Calculated properties

According to r²SCAN, Hf at the bcc Mo Σ19 (116)[1-10] symmetric tilt boundary (one solute atom per 0.61 nm²) (remark: not checked against measurements) has an E_seg^FS (substitutional site in bulk Mo → most stable site on either fracture surface, negative = bound) of -0.82 eV.

According to r2SCAN-D4/SMD//B3LYP-D4, the breaking of the Ge-O bond in a cluster model of SiGe, Ge(SiH3)3-OH, on reaction with HF2⁻ in the aqueous phase (3 further explicit waters, etchant at 1 mol/L, associative path) (remark: this method missed its lab check; no saddle was found, so a constrained structure stands in for it) has a free energy of the second transition state (Ge–O bond breaking) relative to the isolated reactants at 25 °C of 31.8 kJ/mol.